| compound | symmetry | case | functional | remark | result |
|---|---|---|---|---|---|
| monoclinic HfO2 | No. 14 | point defect Co_i, spin-polarized, total moment 1 μB at charge state +2 and 2 μB at charge state +1 | r²SCAN | a lower electronic state was found; the host also self-traps holes; such barriers missed their lab check, and real ones can be far lower | classical capture barrier from the configuration-coordinate curves (hole capture at charge +1) 0.32 eV; Marcus capture barrier (hole capture at charge +1) 0.29 eV |
| beta-Si3N4 | P63/m | Si on N's site next to a vacancy of N, on the N site with 3 Si neighbours at a mean 1.74 Å and the N site with 3 Si neighbours at a mean 1.74 Å, net spin 1 μB at charge -1 and 0 μB at charge -2 | DD-r2SCAN | one charge is never the lowest (negative U); such barriers missed their lab check, and real ones can be far lower | classical capture barrier from the configuration-coordinate curves (electron capture at charge -1) 1.74 eV; Marcus capture barrier (electron capture at charge -1) 1.07 eV |
| Si-I | - | point defect Co_Si, spin-polarized, total moment 2 μB at charge state -1 and 3 μB at charge state -2 | HSE | such barriers missed their lab check, and real ones can be far lower | classical capture barrier from the configuration-coordinate curves (electron capture at charge -1) 0.02 eV; Marcus capture barrier (electron capture at charge -1) 0.02 eV; Marcus capture barrier (hole capture at charge -2) 1.35 eV |
| hexagonal GaN | - | point defect Sb_N, spin-polarized, total moment 1 μB at charge state +1 and 0 μB at charge state 0 | HSE | from an extrapolated curve; such barriers missed their lab check, and real ones can be far lower | classical capture barrier from the configuration-coordinate curves (hole capture at charge 0) 0.15 eV |
| α-quartz SiO2 | No. 154 | point defect N_i, spin-polarized, total moment 1 μB at charge state 0 and 0 μB at charge state -1 | r²SCAN | such barriers missed their lab check, and real ones can be far lower | classical capture barrier from the configuration-coordinate curves (electron capture at charge 0) 0.11 eV; Marcus capture barrier (electron capture at charge 0) 0.02 eV; Marcus capture barrier (hole capture at charge -1) 0.37 eV |
| 4H-SiC | No. 186 | point defect Ca_Si, quasi-cubic Si site, spin moment 1 μB in charge state -1 and 0 μB in charge state -2 | DD-r2SCAN | from an extrapolated curve; such barriers missed their lab check, and real ones can be far lower | classical capture barrier from the configuration-coordinate curves (hole capture at charge -2) 1.28 eV |
| InGaZnO4 | No. 10 | nearest-neighbor Sn_Ga–H_i pair, cation-ordered structure, total magnetic moment 1 μB for q = +1 and 0 μB for q = 0, metastable configuration at q = 0 | DD-r2SCAN | one charge is never the lowest (negative U); the pair isn't bound at some charges; one vibration describes it poorly; such barriers missed their lab check, and real ones can be far lower | classical capture barrier from the configuration-coordinate curves (electron capture at charge +1) 0.04 eV; classical capture barrier from the configuration-coordinate curves (hole capture at charge 0) 1.34 eV |